Computed values

Task: estimate the HSE06 on r2SCAN geometries result for F interstitial at the Lomer dislocation in cubic Si (space group Fd-3m, cubic) (Burgers vector 1/2⟨110⟩, line along ⟨110⟩, glide plane (001), core structure: 5/7 ring, one defect per 15.4 Å of line) (remark: not checked against measurements; the crystal between the cell's cores is strongly sheared).
Answer: lowest-formation-energy charge state in the dislocation core, EF at midgap 1 e, equilibrium charge state q in the bulk for EF = E_VBM + Eg/2 1 e, +1/-1 charge-state transition energy at the dislocation core, referenced to the bulk valence band edge 0.72 eV and Fermi level above the bulk VBM at which the defect in the bulk changes between charge states +1 and -1 0.83 eV